Simulation summary

BEEF-vdW gives CuGa5O8 [F-43m] a density of states within about 0.4 eV of the Fermi level of 0.461 states/eV per atom, a spin polarisation near the Fermi level of -13.72 % and a largest spin moment on one atom of 0.103 μB.
hybrid DFT (HSE06) predicts that a substitutional In impurity at the Y site (In_Y) in rhombohedral La1 S1 Se1 Y1 [R3m] (on 1 of 7 sublattice sites) has a density of states within about 0.4 eV of the Fermi level of 0.340 states/eV per atom.
r²SCAN+D3(BJ)-ATM gives the (010) face of orthorhombic ordered Ge₀.₅Si₀.₅O₂ [Cmmm] (film 6.1 angstroms in thickness) a surface energy of 1.17 J/m2.
hybrid DFT (HSE06) gives a neutral Se vacancy defect (Va_Se) (next to 1 Mo and 2 V) in orthorhombic Mo2 Se8 V1 W1 [Pmm2] (calculated in a cell of 24 atoms) a density of states within about 0.4 eV of the Fermi level of 0.093 states/eV per atom, a spin polarisation near the Fermi level of -8.83 %, a net spin moment of the cell of 2 μB and a largest spin moment on one atom of 1.643 μB.